PBEsol run on InMnGaF6 (P312), (0001) biaxial strain, ε∥ = +3%, ε⊥ = 0 finished: minimum optical phonon frequency ω_min at the Γ point (imaginary modes negative) = 37.61 1/cm
HSE06 run on NaAg4Br5 (I4/mmm) finished: minimum optical phonon frequency ω_min at the Γ point (imaginary modes negative) = 21.74 1/cm
PBEsol run on NbPtCu4 (F-43m), (110) biaxial strain, ε∥ = +1.6%, ε⊥ = 0 finished: DOS near EF (about ±0.2 eV) = 0.611 states/eV per atom, E(ε) − E(0) = 9.410 meV atom⁻¹, average in-plane stress (σxx + σyy)/2 (tensile > 0) = 7.099 GPa
MS0 run on Al2B (P-3m1) finished: mean atomic volume = 12.8 A^3/atom
r2SCAN run on ordered Sn0.25Si0.75 (P3m1), (0001) biaxial strain, ε∥ = +1.5%, ε⊥ = 0 finished: calculated bandgap energy = 0.21 eV
PBEsol run on ScW2B4 (Immm) finished: mean atomic volume = 9.9 A^3/atom
PBEsol run on ordered Al0.6Ga0.4Sb0.4As0.6 (Cm), (001) biaxial strain, ε∥ = +1%, ε⊥ = 0 finished: minimum optical phonon frequency ω_min at the Γ point (imaginary modes negative) = 51.66 1/cm
SevenNet-l3i5 (machine-learned potential) run on Ta2CoAl3 (R-3m) finished: E_f = -0.44 eV per atom
PET-OMAD-S (machine-learned potential) run on MgLaCu2 (P6_3/mmc) finished: mean atomic volume = 20.0 A^3/atom
LDA run on WMoPt4 (P4/mmm), +0.8% uniaxial strain along [001] finished: DOS near EF (about ±0.2 eV) = 0.671 states/eV per atom, E(ε) − E(0) = 0.882 meV atom⁻¹, uniaxial stress (tension positive) = 2.663 GPa
PET-OMAD-S (machine-learned potential) run on Pb4CdS5 (R-3m) finished: bulk modulus B0 = 58 GPa
r2SCAN run on ordered Ca0.2Sr0.8 (R-3m) finished: E_f = 0.02 eV per atom
r2SCAN run on Y2ZnAl6 (C2/m) finished: electron-phonon resistivity at 300 K = 19.9 μΩ-cm
HSE03 run on RbNaCdTe2 (I-4m2) finished: calculated bandgap energy = 1.67 eV
r²SCAN+D4 run on BaCdOSe (P6_3mc), ε_biax = +1.5% in the (0001) plane finished: minimum optical phonon frequency ω_min at the Γ point (imaginary modes negative) = 43.49 1/cm, relative permittivity εr (electronic contribution, averaged over directions) = 4.984, polarization-averaged long-wavelength refractive index = 2.232, refractive index difference ne − no = -0.231
r²SCAN+SOC run on Li2ZnThTe4 (P2/m) finished: mean atomic volume = 28.5 A^3/atom